DFT results

At the r2SCAN level, the (010) surface of CsBeBr3 (Cmc21) (7.1 Å film) shows a surface energy σ of 0.09 J/m^2.